Calculated properties

A nanosheet of Al$_{3}$GaP$_{2}$Br$_{2}$ was studied in GGA-PBEsol (remark: doubtful), where its work function equals 4.68 eV.